Calculations on UBe₂RbCl₈ [R3̄, rhombohedral] with r2SCAN+U shifted to the HSE06 gap yield an onset of direct absorption at 1 per μm of 3.49 eV, a calculated onset above band gap of 0.03 eV, an onset of direct absorption at 10 per μm of 3.71 eV, a direct absorption at 589 nm of 0.00 per μm and an efficiency of an ideal solar cell 0.5 μm thick by direct absorption of 1.3 %.